First-principles data

crystal	space group	case	theory	result
Cu6InGa	P-6m2	neutral Cu vacancy (site 2 of 2), 24-atom cell	r²SCAN	N(E) within ~0.4 eV of E_F 0.313 states/eV per atom
trigonal TaNb2CN2	#156	neutral C vacancy (V_C) (site 1 of 2), supercell of 48 atoms	HSE06	N(E) within ~0.4 eV of E_F 0.247 states/eV per atom
tetragonal Y2Ni4CuP3	#115	-	HSE06	N(E) within ~0.4 eV of E_F 0.321 states/eV per atom
HfTiV2Se8	-	neutral Se vacancy (Vac_Se) (next to 2 Hf and 1 V) in a sheet, supercell of 36 atoms	HSE06	N(E) within ~0.4 eV of E_F 0.081 states/eV per atom; spin polarization near E_F 53.11 %; maximum site-projected spin moment 1.686 μB